Formula	Space group	Case	Functional	Remark	Result
BiAsSeTe2	-	freestanding sheet	r²SCAN	-	average nearest-neighbor distance 2.829 Å; geometric thickness (center to center of the outermost atoms) 7.331 Å; cell length a 4.141 Å; b 21.71 Å; average distance d_avg from As to the 3 nearest atoms 2.746 Å
triclinic MnBi2Se4	P-1	-	PBEsol	not the ground state	cell length a 4.022 Å; b 6.833 Å; cell length c 13.73 Å
AgAl	R-3m	(11-20) surface, 8.8 Å film	PET-OMAD-S (machine-learned potential)	-	specific surface energy 1.2 J m⁻²
IrPtSi2	Pmn21	-	AM05	doubtful: the average over energy may be far from the value at the Fermi level itself, and can even change the other way	density of states within about 0.4 eV of the Fermi energy 0.150 states/eV per atom
MoPb2	P6222	(0001) surface, 12.6 Å film	PBEsol	-	average nearest-neighbor distance 2.851 Å; geometric slab thickness excluding atomic radii 10.52 Å; minimum nearest-neighbour distance 2.702 Å
orthorhombic NaAgCl2	Pmmn	-	PBE0@PBE	-	calculated bandgap 4.5 eV
InGaTe2	R3m	-	PBE+D3(BJ)	-	cell length a 4.258 Å; cell length c 24.74 Å; crystal density 5.639 g/cm³; average nearest-neighbor distance 2.703 Å; average distance d_avg from Te to the 3 nearest atoms 2.784 Å
rock-salt MnO	Fm-3m	(110) surface, 4.7 Å film	rigid-ion Morse (force field)	not the ground state	specific surface energy 1.8 J m⁻²